Crystal, Symmetry, System, Theory, Energy relative to the unstrained structure [meV/atom], "Average in-plane normal stress (+ tensile, − compressive) [GPa]"
rhombohedral ordered Sn0.5Ge0.5Te, "R-3m, no. 166", (11-20) in-plane biaxial strain of +2%, MACE-MPA-0 (machine-learned potential), 6.003, 1.582